DFT results

At the r2SCAN level, ZnMo4V5 (#123) shows a lightness (L*) of 81, an a* of 0.00, a CIELAB b* (+ yellow, − blue) of 3 and a C*_ab of 3.
According to r2SCAN+SOC, rubidium tetrathiotungstate (Rb2WS4) (#62) has a valence-band spin-splitting energy of 0.00 meV, a valence-band spin-splitting coefficient α of 0.00 eV Å, a conduction-band spin splitting of 0.00 meV and a spin-splitting parameter α of the conduction band of 0.00 eV Å.
According to r2SCAN+rVV10, the 121Sb Mössbauer spectrum of Sc6Bi5Sb (C2/m) has a δ(Sb) relative to InSb of 1.37 mm/s and a Mössbauer quadrupole coupling of antimony of -0.14 mm/s.
At the r2SCAN+rVV10 level, Pt3P2S8 (#164) shows a cohesive energy E_c including the spin-orbit interaction of 4.05 eV atom⁻¹.